Computed values

crystal	space group	case	functional	remark	surface energy per unit area [J/m²]
C7H4OClF (100) surface	P2_1/c, no. 14	-	r²SCAN+rVV10	-	0.14
BaCaCoN2 (110) surface	P4/nmm, no. 129	-	DFT (r2SCAN)	-	0.42
NaScTe2 (10-11) surface	R-3m, no. 166	-	DFT (r2SCAN)	-	0.44
TaZn3 (221) surface	Pm-3m, no. 221	-	DFT (r2SCAN)	-	2.29
fluorite-type RaF2 (211) surface	-	-	DFT (r2SCAN)	-	0.49
PdSe2I6	P-1	(101) surface	r²SCAN+rVV10	-	0.17
V4Zn5 (110) surface	I4/mmm, no. 139	-	DFT (r2SCAN)	-	1.66
MnRh2O4 (111) surface	Fd-3m, no. 227	-	r²SCAN+U	-	1.63
Ba2CuMn2F14	C2/c	(11-1) surface	r²SCAN+U	-	0.29
Tl4SeI2 (001) surface	Cmce, no. 64	-	r²SCAN+rVV10	perhaps lowered by a distortion	0.19
As2TeSe2 (40-1) surface	C2/m, no. 12	-	r²SCAN+rVV10	-	0.28
Fe3CoB4	Pm	(012) surface	DFT (r2SCAN)	-	2.13
K2TeI6 (101) surface	P2_1/c, no. 14	-	r²SCAN+rVV10	-	0.22
K2Pb2Se3 (31-1) surface	C2/c, no. 15	-	r²SCAN+rVV10	perhaps lowered by a distortion	0.33
Rh7Pt (111) surface	Fm-3m, no. 225	-	DFT (r2SCAN)	-	2.18
LaAsTe (111) surface	Pnma, no. 62	-	DFT (r2SCAN)	-	0.63
Hf3Zn5	Cmcm	(010) surface	DFT (r2SCAN)	-	1.85
ScFe6Ga6 (011) surface	Immm, no. 71	-	DFT (r2SCAN)	-	1.90
Ru3PdGa4 (103) surface	P4/mmm, no. 123	-	DFT (r2SCAN)	-	1.81
Li2Sn(OH)6 (21-31) surface	P-31m, no. 162	-	DFT (r2SCAN)	perhaps lowered by a distortion	0.17
Mn5Co3 (130) surface	Cmmm, no. 65	-	DFT (r2SCAN)	-	2.34
MnFeCo2 (310) surface	P4/mmm, no. 123	-	DFT (r2SCAN)	-	2.72
Ca2Pt2Ge (010) surface	Fdd2, no. 43	-	DFT (r2SCAN)	-	1.07
LiNi3AlO5	Cm	(010) surface	DFT (r2SCAN)	-	1.00